- V7Se12 (C2/m): r2SCAN+rVV10 states at the Fermi level per eV per atom of its element (V 3d) 0.61, states at the Fermi level per eV per atom of its element (Se 4p) 0.091
- Pd4Zn (No. 166): r²SCAN states at the Fermi level per eV per atom of its element (Pd 4d) 0.78, states at the Fermi level per eV per atom of its element (Zn 3d) 0.007
- Ti3Te5 (No. 2): r2SCAN+rVV10 states at the Fermi level per eV per atom of its element (Ti 3d) 1.04, states at the Fermi level per eV per atom of its element (Te 5s) 0.006, states at the Fermi level per eV per atom of its element (Te 5p) 0.11
- Cu5Au6Ga (No. 71): r²SCAN states at the Fermi level per eV per atom of its element (Cu 3d) 0.11, states at the Fermi level per eV per atom of its element (Au 5d) 0.094, states at the Fermi level per eV per atom of its element (Ga 4s) 0.13, states at the Fermi level per eV per atom of its element (Ga 4p) 0.47
- ScAg4In (F-43m): r²SCAN states at the Fermi level per eV per atom of its element (Sc 3d) 0.24, states at the Fermi level per eV per atom of its element (Ag 4d) 0.011, states at the Fermi level per eV per atom of its element (In 5s) 0.011, states at the Fermi level per eV per atom of its element (In 5p) 0.19
- Ba7Ge3N2 (No. 65): r²SCAN states at the Fermi level per eV per atom of its element (Ba 5d) 0.085, states at the Fermi level per eV per atom of its element (Ge 4s) 0.023, states at the Fermi level per eV per atom of its element (Ge 4p) 0.33, states at the Fermi level per eV per atom of its element (N 2p) 0.035
- NiRu2Ir3 (No. 11): r²SCAN states at the Fermi level per eV per atom of its element (Ni 3d) 0.90, states at the Fermi level per eV per atom of its element (Ru 4d) 0.95, states at the Fermi level per eV per atom of its element (Ir 5d) 0.71
- Pt2AgAu (No. 166): r²SCAN states at the Fermi level per eV per atom of its element (Pt 5d) 0.59, states at the Fermi level per eV per atom of its element (Ag 4d) 0.045, states at the Fermi level per eV per atom of its element (Au 5d) 0.081
- ErPt2Si (No. 62): r²SCAN states at the Fermi level per eV per atom of its element (Er 5d) 0.45, states at the Fermi level per eV per atom of its element (Pt 5d) 0.16, states at the Fermi level per eV per atom of its element (Si 3p) 0.26
- Ca2Au5Al3 (No. 36): r²SCAN states at the Fermi level per eV per atom of its element (Ca 3d) 0.35, states at the Fermi level per eV per atom of its element (Au 5d) 0.074, states at the Fermi level per eV per atom of its element (Al 3p) 0.51
- Ba2Pt6SnB (R-3m): r²SCAN states at the Fermi level per eV per atom of its element (Ba 5d) 0.19, states at the Fermi level per eV per atom of its element (Pt 5d) 0.17, states at the Fermi level per eV per atom of its element (Sn 5s) 0.016, states at the Fermi level per eV per atom of its element (Sn 5p) 0.25, states at the Fermi level per eV per atom of its element (B 2p) 0.17
- YHf2B6 (No. 191): r²SCAN states at the Fermi level per eV per atom of its element (Y 4d) 0.31, states at the Fermi level per eV per atom of its element (Hf 5d) 0.33, states at the Fermi level per eV per atom of its element (B 2p) 0.063
- Zr4AgAuC2 (No. 38): r²SCAN states at the Fermi level per eV per atom of its element (Zr 4d) 0.89, states at the Fermi level per eV per atom of its element (Ag 4d) 0.052, states at the Fermi level per eV per atom of its element (Au 5d) 0.088, states at the Fermi level per eV per atom of its element (C 2p) 0.12
- Ti2MoTc3 (P4/mmm): r²SCAN states at the Fermi level per eV per atom of its element (Ti 3d) 0.35, states at the Fermi level per eV per atom of its element (Mo 4d) 0.31, states at the Fermi level per eV per atom of its element (Tc 4d) 0.79
- YAl4Sn (No. 216): r²SCAN states at the Fermi level per eV per atom of its element (Y 4d) 1.21, states at the Fermi level per eV per atom of its element (Al 3p) 0.32, states at the Fermi level per eV per atom of its element (Sn 5s) 0.073, states at the Fermi level per eV per atom of its element (Sn 5p) 0.36
- CaIrIn2Al2 (No. 51): r²SCAN states at the Fermi level per eV per atom of its element (Ca 3d) 0.18, states at the Fermi level per eV per atom of its element (Ir 5d) 0.18, states at the Fermi level per eV per atom of its element (In 5s) 0.018, states at the Fermi level per eV per atom of its element (In 5p) 0.21, states at the Fermi level per eV per atom of its element (Al 3p) 0.13
- Ba3Pt2Sb3 (No. 63): r2SCAN+rVV10 states at the Fermi level per eV per atom of its element (Ba 5d) 0.14, states at the Fermi level per eV per atom of its element (Pt 5d) 0.23, states at the Fermi level per eV per atom of its element (Sb 5s) 0.011, states at the Fermi level per eV per atom of its element (Sb 5p) 0.29
- A15 Mo3Ga: r²SCAN states at the Fermi level per eV per atom of its element (Mo 4d) 0.51, states at the Fermi level per eV per atom of its element (Ga 4s) 0.012, states at the Fermi level per eV per atom of its element (Ga 4p) 0.15
- HoFeC2 (Amm2): r²SCAN states at the Fermi level per eV per atom of its element (Ho 5d) 0.29, states at the Fermi level per eV per atom of its element (Fe 3d) 0.89, states at the Fermi level per eV per atom of its element (C 2p) 0.13
- La8Sb4AsTe3 (R-3m): r2SCAN+rVV10 states at the Fermi level per eV per atom of its element (Te 5s) 0.003, states at the Fermi level per eV per atom of its element (Te 5p) 0.062
- Ta6Mn7 (No. 166): r²SCAN states at the Fermi level per eV per atom of its element (Ta 5d) 0.76, states at the Fermi level per eV per atom of its element (Mn 3d) 0.70
- Sr2Al3 (No. 43): r²SCAN states at the Fermi level per eV per atom of its element (Sr 4d) 0.63, states at the Fermi level per eV per atom of its element (Al 3p) 0.55
- Cu2HfSn (No. 194): r²SCAN states at the Fermi level per eV per atom of its element (Cu 3d) 0.049, states at the Fermi level per eV per atom of its element (Hf 5d) 0.43, states at the Fermi level per eV per atom of its element (Sn 5s) 0.021, states at the Fermi level per eV per atom of its element (Sn 5p) 0.097
- ScAu3 (No. 59): r²SCAN states at the Fermi level per eV per atom of its element (Sc 3d) 0.67, states at the Fermi level per eV per atom of its element (Au 5d) 0.064